Computed values

With r2SCAN, we obtain for Ga₅PtRh₄ [P4/mmm] a V/N of 14 Å3/atom. With r2SCAN+rVV10, we obtain for a (010) slab of Li₃Ni₂O₆Sb [C2/m] (4.5-Å-thick slab) a largest atomic spin magnetic moment of 1.574 μB.